* Cs$_2$CaF$_4$ in I4/mmm, #139: HSE06 computed band gap 8.1 eV
* Ba$_3$FeTa$_2$O$_9$ in P$\bar{3}$m1, #164, neutral iron-on-tantalum antisite, 30-atom host supercell, chemical potentials taken from the elemental phases: r2SCAN (remark: doubtful: the reference from which the result counts may be unsound) formation energy 4.8 eV
* VHfNbC$_3$ in P3m1, #156: r2SCAN+rVV10+SOC (remark: doubtful: it includes the strain energy of another functional's geometry) formation energy -0.8 eV per atom
* Co$_2$PdNi$_4$ in R$\bar{3}$m, #166, (11$\bar{2}$0)-oriented surface, 6.3 Å thick film: r2SCAN density of states within about 0.2 eV of the Fermi level 0.969 states/eV per atom, spin polarisation near the Fermi level -70.28 %, largest spin moment on one atom 2.168 μB